Crystal  Space group  Theory  Remark  Theoretical band gap [eV]
Ca3Ag4ZnAs4S12  R3  HSE06  -  3.0
CsCuZrTe3  Cmcm  r²SCAN  -  0.0
Sr2Mg3AgAs4  P3m1  r²SCAN  -  0.0
Rh2PtSn  R-3m  r²SCAN  -  0.0
Rb2MgSnSe4  I-42m  HSE06  -  3.0
radium nitrate (Ra(NO3)2)  Pa-3  r²SCAN+rVV10  -  4.2
Zr2O2SeS  P4mm  r²SCAN+rVV10  -  1.3
BaPr2Lu2O7  Cmc21  HSE06  4f levels left out  5.5